First-principles data

Task: estimate the r²SCAN shifted to the HSE06 gap result for LiURuO₆ in No. 163.
Answer: refractive index in the long-wavelength limit 2.73, high-frequency dielectric constant 7.43, refractive index at 589 nm 3.11, optical birefringence (λ → ∞) 0.184, birefringence (λ = 589 nm) 0.383 and direct-transition absorption onset at α = 1 × 10⁴ cm⁻¹ 2.44 eV

Task: estimate the r²SCAN shifted to the HSE06 gap result for CsCuCdF₆ in No. 74.
Answer: refractive index in the long-wavelength limit 1.65, high-frequency dielectric constant 2.73, refractive index at 589 nm 1.71, optical birefringence (λ → ∞) 0.099, birefringence (λ = 589 nm) 0.141 and Vd 13

Q: What does r²SCAN shifted to the HSE06 gap give for SrPuO₃ (strontium plutonate) in No. 74?
A: The refractive index in the long-wavelength limit is 2.02, the high-frequency dielectric constant is 4.08, the refractive index at 589 nm is 2.08, the optical birefringence (λ → ∞) is 0.130, the birefringence (λ = 589 nm) is 0.181 and the Vd is 22.

Task: estimate the r²SCAN shifted to the HSE06 gap result for Na₂PtSe₂ in No. 36.
Answer: refractive index in the long-wavelength limit 2.56, high-frequency dielectric constant 6.53, refractive index at 589 nm 2.87, optical birefringence (λ → ∞) 0.599, birefringence (λ = 589 nm) 0.794 and direct-transition absorption onset at α = 1 × 10⁴ cm⁻¹ 2.45 eV

Q: What does r²SCAN+rVV10 shifted to the HSE06 gap give for K₂NbBr₄F₂ in No. 12?
A: The refractive index in the long-wavelength limit is 1.79, the high-frequency dielectric constant is 3.19, the refractive index at 589 nm is 1.83, the optical birefringence (λ → ∞) is 0.152, the birefringence (λ = 589 nm) is 0.186 and the direct-transition absorption onset at α = 1 × 10⁴ cm⁻¹ is 3.10 eV.

Task: estimate the r²SCAN shifted to the HSE06 gap result for SnGe₂Si in No. 122.
Answer: refractive index in the long-wavelength limit 3.87, high-frequency dielectric constant 14.9, refractive index at 589 nm 5.71, optical birefringence (λ → ∞) 0.038, birefringence (λ = 589 nm) 0.190 and direct-transition absorption onset at α = 1 × 10⁴ cm⁻¹ 1.20 eV

Task: estimate the r²SCAN+rVV10 shifted to the HSE06 gap result for CsKGa₂Br₈ in No. 148.
Answer: refractive index in the long-wavelength limit 1.76, high-frequency dielectric constant 3.09, refractive index at 589 nm 1.79, optical birefringence (λ → ∞) 0.007, birefringence (λ = 589 nm) 0.009 and Vd 32

Task: estimate the r²SCAN shifted to the HSE06 gap result for DyAl₃C₃ in No. 194.
Answer: refractive index in the long-wavelength limit 3.08, high-frequency dielectric constant 9.49, refractive index at 589 nm 3.56, optical birefringence (λ → ∞) 0.124, birefringence (λ = 589 nm) 0.209 and direct-transition absorption onset at α = 1 × 10⁴ cm⁻¹ 1.63 eV

Q: What does r²SCAN+rVV10 shifted to the HSE06 gap give for MoO₂(NO₃)₂ (molybdenyl nitrate) in No. 14?
A: The refractive index in the long-wavelength limit is 1.89, the high-frequency dielectric constant is 3.58, the refractive index at 589 nm is 1.95, the optical birefringence (λ → ∞) is 0.112, the birefringence (λ = 589 nm) is 0.115 and the Vd is 22.

Q: What does r²SCAN+U shifted to the HSE06 gap give for Cr₄OF₁₁ in No. 3?
A: The refractive index in the long-wavelength limit is 1.75, the high-frequency dielectric constant is 3.08, the refractive index at 589 nm is 1.83, the optical birefringence (λ → ∞) is 0.306, the birefringence (λ = 589 nm) is 0.434 and the direct-transition absorption onset at α = 1 × 10⁴ cm⁻¹ is 3.05 eV.

Q: What does r²SCAN+rVV10 shifted to the HSE06 gap give for C₂₂H₃₂N₂NiO₁₀ in No. 1?
A: The refractive index in the long-wavelength limit is 1.67, the high-frequency dielectric constant is 2.78, the refractive index at 589 nm is 1.69, the optical birefringence (λ → ∞) is 0.144, the birefringence (λ = 589 nm) is 0.158 and the Vd is 39.

Q: What does r²SCAN shifted to the HSE06 gap give for Ag₂HgSiSe₂S₂ in No. 5?
A: The refractive index in the long-wavelength limit is 2.67, the high-frequency dielectric constant is 7.11, the refractive index at 589 nm is 2.94, the optical birefringence (λ → ∞) is 0.061, the birefringence (λ = 589 nm) is 0.143 and the direct-transition absorption onset at α = 1 × 10⁴ cm⁻¹ is 1.46 eV.

Q: What does r²SCAN shifted to the HSE06 gap give for NaMg2NpO6 in R3?
A: The refractive index in the long-wavelength limit is 2.02, the high-frequency dielectric constant is 4.06, the refractive index at 589 nm is 2.09, the optical birefringence (λ → ∞) is 0.030, the birefringence (λ = 589 nm) is 0.037 and the Vd is 17.

Task: estimate the r²SCAN+U+rVV10 shifted to the HSE06 gap result for Cs₂CoI₅ in No. 107.
Answer: refractive index in the long-wavelength limit 3.32, high-frequency dielectric constant 11.1, refractive index at 589 nm 1.80, optical birefringence (λ → ∞) 1.296, birefringence (λ = 589 nm) 0.042 and direct-transition absorption onset at α = 1 × 10⁴ cm⁻¹ 0.46 eV

Q: What does r²SCAN shifted to the HSE06 gap give for X1-gadolinium oxyorthosilicate?
A: The refractive index in the long-wavelength limit is 1.84, the high-frequency dielectric constant is 3.39, the refractive index at 589 nm is 1.86, the optical birefringence (λ → ∞) is 0.029, the birefringence (λ = 589 nm) is 0.030 and the Vd is 61.
When it is measured, the refractive index is 1.85.

Task: estimate the r²SCAN shifted to the HSE06 gap result for Hf₃Pt₄Bi₂Sb₂ in No. 121.
Answer: refractive index in the long-wavelength limit 4.08, high-frequency dielectric constant 16.7, refractive index at 589 nm 4.99, optical birefringence (λ → ∞) 0.039, birefringence (λ = 589 nm) 0.291 and direct-transition absorption onset at α = 1 × 10⁴ cm⁻¹ 1.35 eV

Q: What does r²SCAN+U shifted to the HSE06 gap give for SrZnNi₂F₈ in No. 65?
A: The refractive index in the long-wavelength limit is 1.51, the high-frequency dielectric constant is 2.27, the refractive index at 589 nm is 1.52, the optical birefringence (λ → ∞) is 0.033, the birefringence (λ = 589 nm) is 0.034 and the Vd is 72.

Task: estimate the r²SCAN+rVV10 shifted to the HSE06 gap result for RbAuUTeSe2 in Cmcm.
Answer: refractive index in the long-wavelength limit 2.65, high-frequency dielectric constant 7.04, refractive index at 589 nm 2.85, optical birefringence (λ → ∞) 0.412, birefringence (λ = 589 nm) 0.380 and direct-transition absorption onset at α = 1 × 10⁴ cm⁻¹ 1.66 eV

Q: What does r²SCAN shifted to the HSE06 gap give for NaTeO₂Br in No. 11?
A: The refractive index in the long-wavelength limit is 2.02, the high-frequency dielectric constant is 4.06, the refractive index at 589 nm is 2.10, the optical birefringence (λ → ∞) is 0.230, the birefringence (λ = 589 nm) is 0.279 and the Vd is 16.

Task: estimate the r²SCAN shifted to the HSE06 gap result for NaGd₃Ti₂Sb₂O₁₄ in No. 12.
Answer: refractive index in the long-wavelength limit 2.04, high-frequency dielectric constant 4.16, refractive index at 589 nm 2.09, optical birefringence (λ → ∞) 0.059, birefringence (λ = 589 nm) 0.066 and Vd 31

Q: What does r²SCAN shifted to the HSE06 gap give for Ba₃Cu₂Sc₂O₅S₂ in No. 139?
A: The refractive index in the long-wavelength limit is 2.23, the high-frequency dielectric constant is 4.99, the refractive index at 589 nm is 2.32, the optical birefringence (λ → ∞) is 0.036, the birefringence (λ = 589 nm) is 0.050 and the Vd is 18.

Task: estimate the r²SCAN shifted to the HSE06 gap with spin–orbit coupling result for RaAtF in No. 129.
Answer: refractive index in the long-wavelength limit 2.03, high-frequency dielectric constant 4.14, refractive index at 589 nm 2.11, optical birefringence (λ → ∞) 0.011, birefringence (λ = 589 nm) 0.014 and Vd 17

Q: What does r²SCAN shifted to the HSE06 gap give for CeMgPa₂O₈ in No. 119?
A: The refractive index in the long-wavelength limit is 2.23, the high-frequency dielectric constant is 4.97, the refractive index at 589 nm is 2.31, the optical birefringence (λ → ∞) is 0.006, the birefringence (λ = 589 nm) is 0.004 and the Vd is 21.

Q: What does r²SCAN+U+rVV10 shifted to the HSE06 gap give for PbMnCl₆ in No. 15?
A: The refractive index in the long-wavelength limit is 2.30, the high-frequency dielectric constant is 5.28, the refractive index at 589 nm is 2.84, the optical birefringence (λ → ∞) is 0.053, the birefringence (λ = 589 nm) is 0.437 and the direct-transition absorption onset at α = 1 × 10⁴ cm⁻¹ is 2.07 eV.

Q: What does r²SCAN+rVV10 shifted to the HSE06 gap give for C₇H₅BrO₂ in No. 15?
A: The refractive index in the long-wavelength limit is 1.84, the high-frequency dielectric constant is 3.37, the refractive index at 589 nm is 1.89, the optical birefringence (λ → ∞) is 0.360, the birefringence (λ = 589 nm) is 0.403 and the Vd is 20.

Task: estimate the r²SCAN shifted to the HSE06 gap result for CsCr3Se3 in P63/m.
Answer: refractive index in the long-wavelength limit 2.63, high-frequency dielectric constant 6.94, refractive index at 589 nm 2.41, optical birefringence (λ → ∞) 0.395, birefringence (λ = 589 nm) 0.500 and direct-transition absorption onset at α = 1 × 10⁴ cm⁻¹ 1.69 eV

Task: estimate the r²SCAN+rVV10 shifted to the HSE06 gap result for rhombohedral tin telluride.
Answer: refractive index in the long-wavelength limit 6.56, high-frequency dielectric constant 43.1, refractive index at 589 nm 3.69, optical birefringence (λ → ∞) 0.127, birefringence (λ = 589 nm) 0.263 and direct-transition absorption onset at α = 1 × 10⁴ cm⁻¹ 0.48 eV
In experiments on SnTe (Fm-3m), the electronic permittivity is 45. In experiments on SnTe (rock salt, Fm-3m), the refractive index is 6.5 (300 K).

Q: What does r²SCAN+U shifted to the HSE06 gap give for KAgNi₂F₆ in No. 123?
A: The refractive index in the long-wavelength limit is 1.59, the high-frequency dielectric constant is 2.54, the refractive index at 589 nm is 1.61, the optical birefringence (λ → ∞) is 0.002, the birefringence (λ = 589 nm) is 0.003 and the Vd is 56.

Task: estimate the r²SCAN+rVV10 shifted to the HSE06 gap result for RbErGeBr₆ in No. 149.
Answer: refractive index in the long-wavelength limit 1.91, high-frequency dielectric constant 3.66, refractive index at 589 nm 1.98, optical birefringence (λ → ∞) 0.045, birefringence (λ = 589 nm) 0.058 and Vd 18

Q: What does r²SCAN shifted to the HSE06 gap give for Cm₅Nb₂O₁₂ in No. 12?
A: The refractive index in the long-wavelength limit is 2.27, the high-frequency dielectric constant is 5.13, the refractive index at 589 nm is 2.08, the optical birefringence (λ → ∞) is 0.245, the birefringence (λ = 589 nm) is 0.683 and the direct-transition absorption onset at α = 1 × 10⁴ cm⁻¹ is 1.81 eV.

Task: estimate the r²SCAN+U+rVV10 shifted to the HSE06 gap result for KSrCoBr₅ in No. 15.
Answer: refractive index in the long-wavelength limit 1.70, high-frequency dielectric constant 2.88, refractive index at 589 nm 1.73, optical birefringence (λ → ∞) 0.015, birefringence (λ = 589 nm) 0.017 and Vd 32

Q: What does r²SCAN shifted to the HSE06 gap give for In₃AlP₄ in No. 215?
A: The refractive index in the long-wavelength limit is 2.93, the high-frequency dielectric constant is 8.56, the refractive index at 589 nm is 3.36, the direct-transition absorption onset at α = 1 × 10⁴ cm⁻¹ is 2.04 eV, the calculated absorption onset relative to the band gap is 0.03 eV and the direct-transition absorption onset at α = 10 × 10⁴ cm⁻¹ is 3.05 eV.